{"compound": "ZrPtSe2Te2", "space_group": "P3m1, trigonal", "system": "bismuth atom occupying a selenium lattice site (Bi_Se) (next to 3 Zr), substitution level 1/8", "method": "rev-vdW-DF2", "remark": "doubtful: it includes the strain energy of another functional's geometry", "substitutional energy [eV]": 1.98}